DFT results

Crystal & Symmetry & Case & measured & Method & Remark & Result \\
\hline
Hf₅Mn₄Ru intermetallic & P4/mmm & - & - & PBEsol & - & density of states within about 0.2 eV of the Fermi energy 0.992 states/eV per atom; near-EF spin polarization -56.99 %; max. atomic spin moment ms 0.906 Bohr magnetons; orbital contribution to the magnetic moment of the most magnetic element 0.003 Bohr magnetons; G_Hill 75.50 GPa; Young's modulus (Voigt–Reuss–Hill average) 198.1 GPa \\
TiFe₄Ir intermetallic & F4̄3m & spins parallel & - & LDA (VWN) & - & density of states within about 0.2 eV of the Fermi energy 1.330 states/eV per atom; near-EF spin polarization -1.15 %; max. atomic spin moment ms 1.504 Bohr magnetons \\
Ti₂Fe₃Al intermetallic & P4/mmm & - & - & optB88-vdW & - & density of states within about 0.2 eV of the Fermi energy 0.909 states/eV per atom \\
titanium zirconium carbide (Ti₄ZrC₄) & I4/m & - & - & PBEsol & - & density of states within about 0.2 eV of the Fermi energy 0.302 states/eV per atom \\
Ru₅CoNi₂ intermetallic & I4/mmm & at 4 GPa & - & optB88-vdW & - & density of states within about 0.2 eV of the Fermi energy 1.194 states/eV per atom; near-EF spin polarization -4.27 %; max. atomic spin moment ms 1.094 Bohr magnetons \\
IrCoAl₂ intermetallic & P4/mmm & - & - & PBEsol & - & density of states within about 0.2 eV of the Fermi energy 0.336 states/eV per atom; mean magnitude of the group velocity on the Fermi surface 3.701 10⁵ m/s; near-EF spin polarization 10.66 %; max. atomic spin moment ms 0.201 Bohr magnetons \\
C2 Se1 Sn1 Ti4 & P6̄m2 & at 10 GPa & - & SCAN & - & density of states within about 0.2 eV of the Fermi energy 0.397 states/eV per atom \\
hafnium tin telluride (Hf₂SnTe₆) & C2/m & - & - & r2SCAN+D3(BJ) & - & density of states within about 0.2 eV of the Fermi energy 0.316 states/eV per atom; G_Hill 12.92 GPa; Young's modulus (Voigt–Reuss–Hill average) 33.01 GPa; ν (Hill average) 0.277 \\
L12 TiCo3 & Pm-3m & +1.5% uniaxial strain along [111] & - & LDA & - & density of states within about 0.2 eV of the Fermi energy 1.482 states/eV per atom; mean magnitude of the group velocity on the Fermi surface 2.243 10⁵ m/s; max. atomic spin moment ms 0.000 Bohr magnetons; near-EF spin polarization -75.21 % \\
Au1 Cu2 In2 Ni1 Zr2 & P4̄m2 & - & - & LDA & - & density of states within about 0.2 eV of the Fermi energy 0.238 states/eV per atom \\
B1 In1 N2 & P6̄m2 & on the lattice of GaBN2 & - & BEEF-vdW & doubtful: it relaxed to a cell whose proportions differ from the given one's by over 8% & density of states within about 0.2 eV of the Fermi energy 0.205 states/eV per atom; mean magnitude of the group velocity on the Fermi surface 2.604 10⁵ m/s \\
S3 Sn2 Te3 Zr1 & P3m1 & +1.6% uniaxial strain along [11-20] & - & HSE06 & - & density of states within about 0.2 eV of the Fermi energy 0.133 states/eV per atom \\
Co4GeSi & P4/mmm & - & - & r²SCAN & - & density of states within about 0.2 eV of the Fermi energy 1.056 states/eV per atom; near-EF spin polarization -73.69 %; max. atomic spin moment ms 0.714 Bohr magnetons \\
CoPtSi & P4/nmm & -2.25% uniaxial strain along [001], other dimensions held & - & r²SCAN & - & density of states within about 0.2 eV of the Fermi energy 0.637 states/eV per atom; strain-induced change in total energy 8.298 meV/atom; uniaxial tensile stress (negative in compression) -9.556 GPa \\
bcc Fe & - & - & ordered moment 2.175 μB (α, for Fe, 300 K, spin moment) & LDA+SOC & - & density of states within about 0.2 eV of the Fermi energy 1.026 states/eV per atom; max. atomic spin moment ms 2.000 Bohr magnetons; largest single-atom μ_orb (magnitude) 0.046 Bohr magnetons \\
C2 Nb3 P2 Sc1 & P3m1 & - & - & HSE06 & - & density of states within about 0.2 eV of the Fermi energy 0.194 states/eV per atom \\
fcc Cu & - & - & shear modulus 44 GPa (approximate value), Young's modulus 130 GPa (soft), C11 168.4 GPa (single crystal, 300 K, adiabatic), C12 121.4 GPa (A1, single crystal, 298 K, adiabatic) & LDA & - & density of states within about 0.2 eV of the Fermi energy 0.287 states/eV per atom; mean magnitude of the group velocity on the Fermi surface 11.18 10⁵ m/s; G_Hill 63.09 GPa; Young's modulus (Voigt–Reuss–Hill average) 170.1 GPa; c11 230.3 GPa; c12 165.5 GPa \\
Mg₂Au₂Ga intermetallic & Immm & +3% biaxial strain in the (010) plane & - & WC & - & density of states within about 0.2 eV of the Fermi energy 0.314 states/eV per atom \\
Hf2Ni4ZnGa & P-3m1 & - & - & HSE06 & - & density of states within about 0.2 eV of the Fermi energy 0.488 states/eV per atom \\
Ge2 Mg2 Se3 Te3 & Cm & -1% biaxial strain in the (001) plane & - & rev-vdW-DF2 & - & density of states within about 0.2 eV of the Fermi energy 0.168 states/eV per atom; strain-induced change in total energy 0.957 meV/atom; average in-plane normal stress (+ tensile, − compressive) -0.544 GPa \\
VRe intermetallic & Imma & - & - & PBEsol & - & density of states within about 0.2 eV of the Fermi energy 0.541 states/eV per atom; mean magnitude of the group velocity on the Fermi surface 5.703 10⁵ m/s \\
TiCoNi₂ intermetallic & P4/mmm & - & - & LAK & doubtful & density of states within about 0.2 eV of the Fermi energy 0.385 states/eV per atom; mean magnitude of the group velocity on the Fermi surface 2.197 10⁵ m/s; near-EF spin polarization -84.27 %; max. atomic spin moment ms 1.183 Bohr magnetons \\
FeCoPt intermetallic & P6₃/mmc & at 6 GPa & - & PBEsol+SOC & - & density of states within about 0.2 eV of the Fermi energy 0.554 states/eV per atom; max. atomic spin moment ms 2.731 Bohr magnetons; largest single-atom μ_orb (magnitude) 0.092 Bohr magnetons \\
Se1 Te1 & F4̄3m & - & - & AM05 & - & density of states within about 0.2 eV of the Fermi energy 0.964 states/eV per atom; mean magnitude of the group velocity on the Fermi surface 4.670 10⁵ m/s; total-energy difference E − E_P1 471.0 meV/atom \\